CaCu3 [R-3m, #166] / PET-MAD-S 1.6 (machine-learned potential) / energy of formation: -0.08 eV per atom
Ga3BN3P [P3m1, #156], neutral vacancy on the Ga sublattice (site 1 of 3), supercell of 32 atoms / r2SCAN / mean outward shift of the defect site's first shell of neighbours: 0.185 Å / largest shift of a host atom: 0.187 Å
Fe4ZnGa [C2/m, #12], (110) facet, d_slab = 10.5 Å / BEEF-vdW / net moment: 1.63 μB per atom
SrZn2Al6 [P4/mmm, #123], Sr-site K, 1 out of 4 / PBEsol / lattice constant a: 4.091 Å / lattice constant c: 9.876 Å / mean distance from the doped site to its 16 nearest neighbours: 3.377 Å / change in volume per atom: 0.353 %
Cr3Ir [Pm-3n, #223], Ir-site Pt, 1 out of 8 / PBEsol / density of states within about 0.4 eV of the Fermi level: 1.353 states/eV per atom
CuB2SnO6 [P-1] / vdW-DF-cx / largest spin moment on one atom: 0.620 μB
La4Zn2O [I4/mmm], (001) surface, 7.3 Å film / r2SCAN / mean distance to the nearest neighbour: 2.671 Å / distance between the film's outermost nuclei: 4.811 Å / shortest distance between two atoms: 2.405 Å
W5Mo [C2/m, #12], (110) facet, d_slab = 9.0 Å / optB88-vdW / density of states within about 0.2 eV of the Fermi level: 0.804 states/eV per atom
Mo3Cr [P4/mmm, #123], Mo-site W (14-fold site), 1 out of 24 / PET-OMat-S (machine-learned potential) / substitution energy: -0.03 eV
In5N2P2Sb [I-4m2, #119], neutral vacancy on the N sublattice, 30-atom cell, chemical potentials of the pure elements / PBEsol / defect formation energy: -0.16 eV
BaSr2GaO4F [I4/mcm], P substituting for O, 1 in 16 / r2SCAN+rVV10 / net spin moment of the cell: 1 μB / largest spin moment on one atom: 0.366 μB
CdZn5SeTe5 [P3m1, #156], neutral O in an interstitial position, 48-atom cell, chemical potentials of the pure elements / r2SCAN+D3(BJ) / defect formation energy: -0.36 eV
CsRbK2Pt2Te4 [C2, #5] / HSE06 / hole mass (harmonic mean over directions): 0.613 m_e / shear modulus (Hill average): 8.97 GPa / Young's modulus (Hill average): 23.82 GPa / energy of mixing from RbKPtTe2 and CsKPtTe2 in the Imm2 structure: 0.809 meV/atom / Poisson's ratio (Hill average): 0.328 / longitudinal speed of sound in a polycrystal: 2.497 km/s
LaIrAl2 [Cmcm], (001) surface, 11.0 Å film / vdW-DF-C09 (remark: doubtful: it includes the strain energy of another functional's geometry) / surface energy: 1.67 J/m²
V5Ru2 [C2/m, #12], (001) facet, d_slab = 13.1 Å / HISS (remark: doubtful: it includes the strain energy of another functional's geometry) / surface energy: 3.44 J/m²
WPd5Pt3 [Imm2] / PET-OMAD-S (machine-learned potential) / energy of formation: -0.20 eV per atom
RbKCuAs [P21/m], Ba substituting for Rb, 1 in 8 / HSE06 / substitution energy: 0.26 eV
W9Tl2Si16 [C2, #5], middle impurity pair / r2SCAN / lattice constant a: 14.17 Å / lattice constant b: 8.156 Å / lattice constant c: 8.157 Å / shortest distance between the two Tl atoms: 3.130 Å
CsYSnCl6 [P312, #149], (11-20) facet, d_slab = 7.2 Å / PBEsol / mean distance to the nearest neighbour: 2.622 Å / distance between the film's outermost nuclei: 6.148 Å / shortest distance between two atoms: 2.464 Å
AlB2-type MgB2, B-site Br, 1 out of 48 / BEEF-vdW / density of states within about 0.4 eV of the Fermi level: 0.199 states/eV per atom
Ru5Co [P-3m1, #164], Co-site Ni, 16.7% Ni-doped / r2SCAN (remark: doubtful) / net spin moment of the cell: 7.921 μB
rock-salt ZnO [Fm-3m, #225], Zn-site Nb, 1 out of 16 / vdW-DF-cx (remark: doubtful: the moment doesn't fit the electron count, so bands are partly filled on this k-mesh) / net spin moment of the cell: 2.037 μB / largest spin moment on one atom: 1.473 μB
CsKCuBrCl6 [I-4m2, #119] / PBEsol / mean electron mass: 0.27 electron masses
MgTi2C [R3m, #160], (11-20) facet, d_slab = 7.7 Å / PBEsol / work function: 3.41 eV